Calculated properties

Q: What does HSE06 give for Ti on Al's site next to Zn on Al's site in wurtzite AlN (P63mc) (charge -1, spin 1/2, about Cs symmetry, nucleus: Zn with 4 N at 2.00 to 2.05 Å, part of the defect, 2.95 Å from the atom with the most spin) (remark: the isotropic part lacks core polarization)?
A: The ⁶⁷Zn Fermi contact parameter a is -0.57 MHz and the ⁶⁷Zn anisotropic hyperfine constant b (A∥ = a + 2b) is -0.28 MHz.

Q: What does r2SCAN+rVV10 give for an N atom (in a molecule with no bond to the surface; bonded to 2 C; accepting an H bond from O) of intact adsorbed imidazole on (2×1)-reconstructed Si(100) surface with one Si–OH and one Si–H per dimer, all Si–OH on the same side of the row (surface coverage 0.85 nm⁻²) (remark: the surface is metastable, as it has a lower form)?
A: The d_min(N–C) is 1.32 Å, the longest N–C bond length is 1.38 Å, the r(H···A) as hydrogen-bond acceptor from O–H is 1.68 Å and the Δz above the uppermost heavy atom of the adsorbate-free surface is 1.5 Å.

Q: What does r2SCAN give for Mo migration by the vacancy mechanism in RhSi (Pnma) (on Rh's site, paired with a vacancy of Rh, axes b < a < c) (remark: not checked against measurements; an upper bound; activation energies built on it missed their lab check)?
A: The Em along [010] is 2.85 eV, the upper bound on Em for in-plane migration in (001) is 3.02 eV, the Em (3D), upper bound is 3.72 eV and the peak energy of the highest impurity–vacancy exchange step, measured from the most strongly bound impurity–vacancy pair is 2.65 eV.

Task: estimate the RPBE on rescaled rev-vdW-DF2 geometries result for Sc in place of one Ni atom in the top plane of the Ni-terminated δ-Ni2Si(100) surface (axes b < a < c) (remark: the same calculation in rev-vdW-DF2 missed its lab check on pure metals; the clean slab may be magnetic).
Answer: E_sub (Sc from Sc(s), Ni to FM Ni(s)) -0.74 eV